Calculated properties

formula & symmetry & method & remark & mixing energy relative to Sn and Si in the I41/amd structure [meV/atom] \\
\hline
Sn$_7$Si & No. 121 & PET-OMAD-S (machine-learned potential) & doubtful: the cell and its end members may not have kept one structure & 55.17 \\